Crystal & Space group & System & Theory & Remark & Result & experiment \\
\hline
NaLa(CO3)2 & Pmc21 & - & PBEsol, at the ground state's structure & - & estimated depth of the Ce³⁺ 5d level below the conduction band edge 0.45 eV & - \\
Y16C7SbS8 & P-1 & - & HSE06 & - & crystal density 4.97 g/cm3; energy relative to the most stable decomposition products 55 meV per atom & - \\
Tl2Cu2Hf3Se8(20-1) surface & C2/m & - & r2SCAN & - & surface energy per unit area 0.1 J/m² & - \\
Bi15Sc16HfS48 & R3 & - & HSE06 & - & computed E_gap 0.5 eV & - \\
Sr-åkermanite (strontium magnesium disilicate) & P-42_1m & - & r2SCAN & - & high-frequency dielectric constant ε∞ (r2SCAN) 2.71 & - \\
Ba24TiSi7O40 & I-4m2 & - & r2SCAN0 & - & computed E_gap 5.8 eV & - \\
Sr2TeS & R-3m & - & HISS & - & computed HISS band gap 2.70 eV; computed excess of the smallest direct bandgap over the fundamental bandgap at the HISS level 0.71 eV & - \\
Tb2Ir2Hg & C2/c & neutral vacancy on the terbium sublattice, terbium chemical potential at its upper limit & PBEsol & - & defect formation enthalpy ΔHf 4.1 eV & - \\
Sc4Ir3Zn & I4/mmm & - & r2SCAN & - & G-modulus 64 GPa; E 169 GPa & - \\
SnBrCl & Pnma & interstitial C & the study of a defect in DD-RSH-CAM (with r2SCAN+rVV10's lattice and size correction) & - & DD-RSH-CAM donor ionization energy 2.21 eV; defect acceptor level above the VBM (DD-RSH-CAM) 1.98 eV; distance of the deepest charge transition level from the closer band edge, calculated with DD-RSH-CAM 1.95 eV & - \\
CoIr3 & I4/mmm & (110) surface & r2SCAN & - & surface energy per unit area 2.8 J/m² & - \\
calcium metagermanate (CaGeO3) & P-1 & - & the study of doping limits (r2SCAN, against HSE06's band edges) & - & p-type doping limit above the VBM 1.74 eV & - \\
YFeAl4 & Pmma & - & r2SCAN & - & maximum on-site magnetic moment 1.35 Bohr magnetons; magnetisation μ0M 0.00 T; absolute value of the spin polarization at EF 0.00 %; magnetic energy difference ΔE = E_other − EFM (lowest-energy other order) -33 meV per magnetic atom & - \\
Fe7Al12 & P-1 & (01-1) surface & r2SCAN & - & surface energy per unit area 1.7 J/m² & - \\
Ag16Cd7ZrSi8O32 & P1 & - & r2SCAN & - & computed E_gap 0.0 eV & - \\
VPt8 & I4/mmm & - & r2SCAN+rVV10 & - & G-modulus 95 GPa; E 256 GPa & - \\
Mg2Ti2O5Cl2 & I4/mmm & - & r2SCAN+rVV10 & - & crystal density 3.07 g/cm3; energy relative to the most stable decomposition products 134 meV per atom; cohesive energy per atom 5.64 eV per atom & - \\
Fe4Pt & I4/m & - & r2SCAN & - & minimum swap energy ΔE_swap over pairs of unlike atoms 0.25 eV & - \\
barium tetratitanate (BaTi4O9) & Pmmn & - & DD-RSH-CAM with spin-orbit coupling & - & computed E_gap 5.6 eV & band gap 3.7 eV \\
Sc4HfN5 & Immm & - & r2SCAN & - & formation energy -2.2 eV per atom & - \\
KMnP3O9 & P-6c2 & - & r2SCAN+U & - & computed direct band gap 4.43 eV & - \\
Ir3Si5 & P2_1/c & ruthenium at the iridium position & the study of a defect (r2SCAN, against HSE06's band edges) & - & defect formation enthalpy at mid-gap EF under the growth conditions most favourable to the defect -0.10 eV & - \\
Sc5As4Te & Immm & - & LDA & - & crystal density 5.40 g/cm3; energy relative to the most stable decomposition products 33 meV per atom; density of states at the Fermi level 0.21 per eV per atom & - \\
fcc platinum & - & - & r2SCAN & - & total magnetic moment per atom 0.0 μB per atom & - \\
Ba3In2O5Cl2 & I4/mmm & - & r2SCAN+rVV10 & - & me* 0.34 m_e & - \\
(H3O)4HfIrF12 & P-1 & - & r2SCAN+rVV10 & - & formation energy -1.9 eV per atom & - \\
CaPd6Bi & P4/mmm & - & revTPSS & - & formation energy -0.4 eV per atom & - \\
silver hexafluoroarsenate (AgAsF6) & Fm-3m & (100) face & r2SCAN+rVV10 & the crystal distorts in a learned potential & electron affinity (semilocal DFT) 5.08 eV; semilocal ionisation potential IP = E_vac − EV 7.50 eV & - \\
CuBeGaSe3 & Cm & - & HSE06+D3 & - & total magnetic moment per atom 0.0 μB per atom & - \\
HfTa5C6 & C2/m & dilute limit of Sc doping & r2SCAN & - & dilute heat of solution of Sc -2.53 eV; enthalpy of solution of Sc at saturation -0.01 eV; volume change per Sc solute atom -0.8 Å³ & - \\
Y2Ga3Al3(BO3)8 & P1 & - & HSE06 & - & computed band gap with SOC 7.13 eV; crystal density 4.20 g/cm3; energy relative to the most stable decomposition products 5 meV per atom & - \\
HfCoNi & Imma & - & r2SCAN & - & crystal density 12.11 g/cm3; energy relative to the most stable decomposition products 74 meV per atom; cohesive energy per atom 5.59 eV per atom; density of states at the Fermi level 0.69 per eV per atom & - \\